Experimentally, NbC (Fm-3m) has a mean surface energy of 2.35 J/m². the rock-salt niobium carbide(001) surface (d_slab = 9.0 Å) was studied in PET-MAD-S 1.6 (machine-learned potential), where its surface energy equals 1.43 J/m².
The (10-10) surface of wurtzite ZnS (space group P63mc) (10.0 Å film) was studied in GGA-PBEsol (remark: doubtful: it includes the strain energy of another functional's geometry), where its surface energy equals 0.47 J/m².
the Zr3CN2(010) surface (space group #71) (d_slab = 4.6 Å) was studied in LDA (remark: doubtful: it includes the strain energy of another functional's geometry), where its surface energy equals 2.02 J/m².
the TiSnO4(010) surface (space group #65) (d_slab = 6.7 Å) was studied in GGA-PBE, where its surface energy equals 0.51 J/m².
the Nb2W3(010) surface (space group #69) (d_slab = 6.8 Å) was studied in PET-MAD-S 1.6 (machine-learned potential), where its surface energy equals 2.99 J/m².
Within WC, the (100) surface of BaAl4 (space group I4/mmm) (6.8 Å film) (remark: doubtful: it includes the strain energy of another functional's geometry) is found to have a surface energy of 0.98 J/m².
The (110) surface of Sc2ZnPb (space group P4/mmm) (9.8 Å film) was studied in GGA-PBE (remark: doubtful: it includes the strain energy of another functional's geometry), where its surface energy equals 0.83 J/m².
Within GGA-PBEsol, the Pb4SnSe5(100) surface (space group #139) (d_slab = 8.8 Å) (remark: doubtful: it includes the strain energy of another functional's geometry) is found to have a surface energy of 0.36 J/m².
Within GGA-PBEsol, the ordered W0.5Mo0.5(010) surface (space group #65) (d_slab = 8.9 Å) is found to have a surface energy of 3.33 J/m².
The (11-20) surface plane of silver indium telluride (AgInTe2) (space group #160) (d_slab = 9.3 Å) was studied in PET-MAD-S 1.6 (machine-learned potential), where its surface energy equals 0.20 J/m².
Within PET-MAD-S 1.6 (machine-learned potential), the AuPb2Sn2(100) surface (space group #41) (d_slab = 6.9 Å) is found to have a surface energy of 0.41 J/m².
Within GGA-PBEsol, the MgFeO2(11-20) surface (space group #166) (d_slab = 7.4 Å) is found to have a surface energy of 1.73 J/m².